{"compound": "Cr2S3 (chromic sulfide)", "space_group": "R-3", "system": "on the lattice of Cr2Se3", "method": "AM05", "highest spin moment of any atom [μ_B]": 2.752, "observed": "unstrained Cr2S3 (β, R-3): ordered moment 1.82 μB (for Cr, 4.2 K, Cr III site)"}
{"compound": "ZrMoSi", "space_group": "P-62m", "system": "at 3 GPa", "method": "PET-MAD-S 1.6 (machine-learned potential)", "volume per atom [Å³ per atom]": 16.6}
{"compound": "BaSr2Hf3O9", "space_group": "P-3m1", "system": "on the lattice of BaSr2Ti3O9", "method": "DFT-PBE", "calculated E_g^dir [eV]": 3.962}
{"compound": "VNbO4", "space_group": "I-4m2", "system": "spins ferromagnetic", "method": "PBE+rVV10L", "remark": "doubtful: it includes the strain energy of another functional's geometry", "E_f [eV atom⁻¹]": -2.54}
{"compound": "WCu", "space_group": "P4/mmm", "method": "SevenNet-l3i5 (machine-learned potential)", "volume per atom [Å³ per atom]": 14.1}
{"compound": "ordered GaP0.5As0.5", "space_group": "P-4m2", "system": "+0.75% shear strain between [110] and [001]", "method": "GLLB-SC", "calculated E_g^dir [eV]": 1.490, "observed": "GaP0.5As0.5 (alloy, F-43m): smallest direct gap 2.04 eV (polycrystal, 1e+17 carriers per cm³, 300 K, electroreflectance)"}
{"compound": "open-framework elemental silicon (Si24)", "method": "DFT-PBEsol", "average electron effective mass [m_0]": 0.30, "observed": "Si (phase not stated): electron mass 0.19 m_e (smallest effective mass)"}
{"compound": "L10 titanium monoaluminide", "method": "PET-OMAD-S (machine-learned potential)", "bulk modulus B_0 [GPa]": 107, "observed": "TiAl (γ, P4/mmm): bulk modulus 110 GPa (298 K)"}